DFT results

With r²SCAN, we obtain for a N atom occupying an O lattice site in wurtzite ZnO (charge -1, C3v symmetry) an average N–Zn bond length over 4 bonds to the defect N of 1.909 Å and a total spin magnetic moment of 0 μ_B.